Computed values

PBEsol on r2SCAN geometries run on Au interstitial in a-Al2O3, ground-state site in each structural model, averaged over models (remark: not checked against measurements; a learned potential made the glass) finished: (+3/+1) level relative to the valence band maximum = 0.05 eV, (+1/-1) level relative to the valence band maximum = 1.98 eV
DD-RSH-CAM run on AlGaSb2 [P-4m2], platinum-for-gallium substitution (PtGa), ordered phase of the alloy (remark: spin-orbit coupling matters here, and is left out; less sure for a partly filled d or f shell; a charge may not be stable) finished: (-1/-2) level relative to the valence band maximum = 0.92 eV, (-1/-2) level's depth below the conduction band minimum = 0.24 eV
HSE06 run on hexagonal GaN, interstitial fluorine atom adjacent to a beryllium-for-gallium substitution (F_{i}–Be_{Ga}), ground-state configuration in each charge state (remark: the pair may not be bound; not checked against measurements) finished: (-1/-2) level relative to the valence band maximum = 2.18 eV, pressure derivative of the (-1/-2) level position above the valence-band maximum = 8 meV/GPa, d[E_C − ε(-1/-2)]/dP = 30 meV/GPa
r2SCAN run on Si-I, interstitial lithium atom adjacent to platinum at a substitutional site (Li_{i}–Pt_{Si}), net magnetization 1 μB (q = 0), 2 μB (q = -1) (remark: the spin is unsure; this method missed its lab check) finished: acceptor ionization energy (0/-1) = 0.69 eV, (0/-1) level's depth below the conduction band minimum = 0.08 eV
r2SCAN with HSE06 band edges run on CN4Si2 [Aea2], titanium-for-carbon substitution (TiC) (remark: less sure for a partly filled d or f shell; the host's gap may be too narrow; this method missed its lab check) finished: (+1/0) level relative to the valence band maximum = 1.66 eV, donor ionization energy (+1/0) = 4.12 eV
HSE06 run on HfZrO4 [Pc], vacancy of O next to interstitial H, on the O site with 2 Hf + 2 Zr neighbours at a mean 2.19 Å, net spin 0 μB at charge -1 and 1 μB at charge -2, in a metastable form at charge -2 finished: (-1/-2) level relative to the valence band maximum = 5.33 eV, (-1/-2) level's depth below the conduction band minimum = 0.29 eV
DD-r2SCAN run on corundum (Al2O3), vacant aluminum site adjacent to a magnesium-for-aluminum substitution (VAl–MgAl), ground-state configuration in each charge state (remark: the pair may not be bound; not checked against measurements) finished: (-2/-3) level relative to the valence band maximum = 2.95 eV, pressure derivative of the (-2/-3) level position above the valence-band maximum = 8 meV/GPa, d[E_C − ε(-2/-3)]/dP = 43 meV/GPa
PBEsol on r2SCAN geometries run on an extra Co atom in amorphous Y2Si2O7, mean over cells' lowest sites (remark: not checked against measurements; a learned potential made the glass) finished: (+3/+2) level relative to the valence band maximum = 0.53 eV, (+2/+1) level relative to the valence band maximum = 2.14 eV, (+1/0) level relative to the valence band maximum = 2.69 eV, acceptor ionization energy (0/-1) = 3.40 eV
DD-RSH-CAM run on Ge4S3Se [P-1], bismuth-for-sulfur substitution (BiS), ordered alloy, Wyckoff position 2i, coordinated by 3 Ge at an average distance of 2.43 Å (remark: may be too deep; spin-orbit coupling matters here, and is left out; a charge may not be stable; this method missed its lab check) finished: (+1/0) level relative to the valence band maximum = 0.32 eV, donor ionization energy (+1/0) = 1.25 eV, acceptor ionization energy (0/-1) = 0.54 eV, (0/-1) level's depth below the conduction band minimum = 1.03 eV
DD-r2SCAN run on low quartz (O2Si), interstitial copper atom adjacent to a carbon-for-oxygen substitution (Cu_{i}–C_{O}), total magnetization (μB): 1 for q = 0, 0 for q = -1, metastable minimum for q = -1 finished: acceptor ionization energy (0/-1) = 7.46 eV, (0/-1) level's depth below the conduction band minimum = 3.12 eV
r2SCAN run on tetragonal SrTiO3 [I4/mcm], Ir on Ti's site, net spin 3 μB at charge +2 and 2 μB at charge +1 (remark: depends on the cell's size; may include a distortion of the host itself; this method missed its lab check) finished: (+2/+1) level relative to the valence band maximum = 0.87 eV, (+2/+1) level's depth below the conduction band minimum = 1.43 eV
r2SCAN with HSE06 band edges run on ferroelectric LiTaO3 [R3c], Rh on Li's site (remark: less sure for a partly filled d or f shell; an unsure finite-size correction; the carriers may be the host's own; a charge may not be stable; the host's gap is unsure) finished: (+5/+4) level relative to the valence band maximum = 0.88 eV, (+5/+4) level's depth below the conduction band minimum = 4.55 eV
DD-RSH-CAM run on rutile GeO2, interstitial argon atom (Ar_{i}) (remark: the carriers may be the host's own; a lower state may be missing; the guest may have taken a host atom's site; the host's gap may be too wide; this method missed its lab check) finished: (+2/0) level relative to the valence band maximum = 3.35 eV, (+2/0) level's depth below the conduction band minimum = 1.84 eV
HSE06 run on MgSe2Zn [P-4m2], interstitial titanium atom (Ti_{i}), ordered phase of the alloy (remark: a lower state may be missing; less sure for a partly filled d or f shell; a charge may not be stable; the host's gap may be too narrow; this method missed its lab check) finished: (+4/+3) level relative to the valence band maximum = 0.03 eV, (+4/+3) level's depth below the conduction band minimum = 2.91 eV, (+3/+2) level relative to the valence band maximum = 0.29 eV, (+3/+2) level's depth below the conduction band minimum = 2.65 eV
HSE06 run on Ti_W in free-standing monolayer 2H-WSe2 under 2% biaxial tensile strain (remark: a charge is only barely stable; such values missed their lab check) finished: (-1/-2) level relative to the valence band maximum = 1.66 eV, (-1/-2) level's depth below the conduction band minimum = 0.13 eV, vacuum-referenced (-1/-2) charge transition level = -3.90 eV
DD-r2SCAN run on monoclinic HfO2 [P21/c], Ta on Hf's site next to Y on Hf's site, in its lowest form at each charge (remark: not checked against measurements) finished: (+1/0) level relative to the valence band maximum = 0.78 eV, pressure derivative of the (+1/0) level position above the valence-band maximum = 2 meV/GPa, d[E_C − ε(+1/0)]/dP = 6 meV/GPa
r2SCAN with HSE06 band edges run on Al3N4Y [Cm], palladium-for-aluminum substitution (PdAl), alloy with ordered site occupancy, 2a crystallographic site with 4 adjacent nitrogen atoms, 1.95 Å away on average (remark: less sure for a partly filled d or f shell; an unsure finite-size correction; the host's gap may be too narrow) finished: (+3/+2) level relative to the valence band maximum = 0.55 eV, (+3/+2) level's depth below the conduction band minimum = 3.17 eV
DD-r2SCAN run on GaInO4Zn [P2/m], nitrogen-for-oxygen substitution adjacent to a magnesium-for-zinc substitution (NO–MgZn), ordered cations, at the O site with nearest neighbours 2 Ga + 2 Zn (d_avg = 2.03 Å), spin moment 1 μB in the 0 charge state and 0 μB in the -1 charge state (remark: the pair isn't bound at some charges) finished: acceptor ionization energy (0/-1) = 2.78 eV, (0/-1) level's depth below the conduction band minimum = 1.30 eV
DD-RSH-CAM run on CuAu-I AlAs2Ga, rhodium-for-aluminum substitution (RhAl), ordered phase of the alloy (remark: less sure for a partly filled d or f shell; a charge may not be stable) finished: (+2/+1) level relative to the valence band maximum = 0.17 eV, (+2/+1) level's depth below the conduction band minimum = 1.85 eV, (-1/-2) level relative to the valence band maximum = 1.84 eV, (-1/-2) level's depth below the conduction band minimum = 0.17 eV
DD-RSH-CAM run on zircon-type HfO4Si, interstitial tungsten atom (W_{i}) (remark: a lower state may be missing; spin-orbit coupling matters here, and is left out; less sure for a partly filled d or f shell; a charge may not be stable; this method missed its lab check) finished: (+5/+4) level relative to the valence band maximum = 3.60 eV, (+5/+4) level's depth below the conduction band minimum = 5.29 eV, (+4/+3) level relative to the valence band maximum = 3.64 eV, (+4/+3) level's depth below the conduction band minimum = 5.26 eV
HSE06 run on wurtzite AlN [P6_3mc], cobalt-for-aluminum substitution (CoAl), net magnetization 4 μB (q = 0), 3 μB (q = -1) finished: acceptor ionization energy (0/-1) = 2.10 eV, (0/-1) level's depth below the conduction band minimum = 3.49 eV
HSE06 run on MgO2Zn [Pmc2_1], lead-for-zinc substitution (PbZn), ordered phase of the alloy (remark: spin-orbit coupling matters here, and is left out; the host's gap may be too narrow) finished: (+2/+1) level relative to the valence band maximum = 1.46 eV, (+2/+1) level's depth below the conduction band minimum = 2.40 eV, (+1/0) level relative to the valence band maximum = 2.09 eV, donor ionization energy (+1/0) = 1.77 eV
rev-vdW-DF2 run on Ti-for-W substitution in a suspended 2H Janus WSSe monolayer (remark: such values missed their lab check) finished: acceptor ionization energy (0/-1) = 0.61 eV, (0/-1) level's depth below the conduction band minimum = 1.13 eV, vacuum-referenced (0/-1) charge transition level = -5.03 eV, (-1/-2) level relative to the valence band maximum = 1.60 eV, (-1/-2) level's depth below the conduction band minimum = 0.14 eV, vacuum-referenced (-1/-2) charge transition level = -4.04 eV
r2SCAN run on beta-Ga2O3 [C2/m], bismuth-for-gallium substitution (BiGa), 6-coordinate Ga site, mean Ga–O bond length 2.00 Å, spin-only moments 0 μB (charge +2) and 1 μB (charge +1) (remark: this method missed its lab check) finished: (+2/+1) level relative to the valence band maximum = 1.11 eV, (+2/+1) level's depth below the conduction band minimum = 1.91 eV
r2SCAN run on zinc-blende GaAs [F-43m], Bi on Ga's site, in its lowest form at each charge finished: (+1/0) level relative to the valence band maximum = 0.51 eV, pressure derivative of the (+1/0) level position above the valence-band maximum = 10 meV/GPa, d[E_C − ε(+1/0)]/dP = 100 meV/GPa
HSE06 run on β-N4Si3, vacant nitrogen site adjacent to a carbon-for-silicon substitution (VN–CSi), N sublattice position coordinated by 3 Si atoms, mean separation 1.74 Å, total spin magnetization 0 μB (charge state -1), 1 μB (charge state -2), metastable state of the -1 defect finished: (-1/-2) level relative to the valence band maximum = 3.83 eV, (-1/-2) level's depth below the conduction band minimum = 1.94 eV
HSE06 run on Al3GaP4 [P-43m], lithium-for-aluminum substitution (LiAl), ordered phase of the alloy (remark: not converged with the cell's size) finished: (+4/0) level relative to the valence band maximum = 0.30 eV, (+4/0) level's depth below the conduction band minimum = 2.00 eV, acceptor ionization energy (0/-1) = 0.37 eV, (0/-1) level's depth below the conduction band minimum = 1.93 eV
HSE06 run on rhombohedral AlLaO3, interstitial hydrogen atom adjacent to a nitrogen-for-oxygen substitution (H_{i}–N_{O}), ground-state configuration in each charge state (remark: the pair may not be bound; not checked against measurements) finished: (0/-2) level relative to the valence band maximum = 5.14 eV
HSE06 on r2SCAN geometries run on Sb interstitial in amorphous SiBCN with an H content of 8%, ground-state site in each structural model, averaged over models (remark: not checked against measurements; the glass is a bond-switching model; the guest binds to a flaw of the glass in some cells; charge or spin leaves the guest in some cells; an electronic state is unsure) finished: (+3/+1) level relative to the valence band maximum = 1.07 eV, acceptor ionization energy (0/-1) = 2.21 eV
DD-r2SCAN run on m-O2Zr, carbon-for-oxygen substitution adjacent to an aluminum-for-zirconium substitution (CO–AlZr), ground-state configuration in each charge state (remark: not checked against measurements) finished: (+3/+2) level relative to the valence band maximum = 3.41 eV, pressure derivative of the (+3/+2) level position above the valence-band maximum = -6 meV/GPa, d[E_C − ε(+3/+2)]/dP = 8 meV/GPa
r2SCAN run on periclase (MgO), mercury-for-magnesium substitution (HgMg), net magnetization 2 μB (q = +2), 1 μB (q = +1) (remark: one charge would lose its carrier to a band; this method missed its lab check) finished: (+2/+1) level relative to the valence band maximum = -0.04 eV, (+2/+1) level's depth below the conduction band minimum = 5.74 eV
r2SCAN+rVV10 + SOC run on vacancy of Mo beside O on Se's site in free-standing monolayer 2H-MoSe2 (remark: such values missed their lab check) finished: (+1/0) level relative to the valence band maximum = -0.11 eV, donor ionization energy (+1/0) = 1.57 eV, vacuum-referenced (+1/0) charge transition level = -5.59 eV, acceptor ionization energy (0/-1) = 0.75 eV, (0/-1) level's depth below the conduction band minimum = 0.71 eV, vacuum-referenced (0/-1) charge transition level = -4.73 eV